crystal	case	functional	remark	result
the reaction MoOCl3* + Zn* → MoOCl2* + ZnCl* on Mo(110) precovered with 14.3 Zn per nm²	1.12 nm² cell	harmonic transition-state theory on r2SCAN+rVV10//rev-vdW-DF2	the same calculation in rev-vdW-DF2 missed its lab check on clean surfaces' barriers; a lower minimum lies just before the saddle; may be too fast, as any rise to the separated fragments isn't counted	log10 of the forward rate constant in site⁻¹ s⁻¹ at 200 °C and unit coverages 13.0; log10 of the forward rate constant in site⁻¹ s⁻¹ at 300 °C and unit coverages 13.1; log10 of the forward rate constant in site⁻¹ s⁻¹ at 400 °C and unit coverages 13.1
elementary step CH₃OH* ⟶ CH₃O* + H* on a Ru(0001) surface precovered with 2,3-dimethylbutadiene at 1.3 nm⁻²	1.59 nm² cell, dmbd: 2,3-dimethylbutadiene	harmonic transition-state theory on r2SCAN+rVV10//rev-vdW-DF2	the same calculation in rev-vdW-DF2 missed its lab check on clean surfaces' barriers	log10 k_fwd (s⁻¹) at 200 °C 8.5; log10 k_fwd (s⁻¹) at 300 °C 9.2; log10 k_fwd (s⁻¹) at 400 °C 9.8; log10(k_rev/s⁻¹) at 300 °C, per site at unit coverages 2.7